Cs2RbPdF6 (I4/mmm): theory against experiment

Density. Calculations give 4.67 g/cm³ with r²SCAN. Measurements give 4.8 g/cm³ (tetragonal, 298 K, X-ray).